Simulation summary

Task: estimate the r2SCAN+rVV10//rev-vdW-DF2 result for the reaction Rh(EtCp)(CO)2* → Rh(CO)2* + (EtCp)* on Rh(111) precovered with 7.6 CO per nm² (in-plane cell area 1.57 nm²) (remark: the same calculation in rev-vdW-DF2 missed its lab check on clean surfaces' barriers; the energy of spin polarization is rev-vdW-DF2's; only an estimate, as no saddle converged; the slab's lower magnetic state isn't used).
Answer: activation barrier from the adsorbed reactant 3.24 eV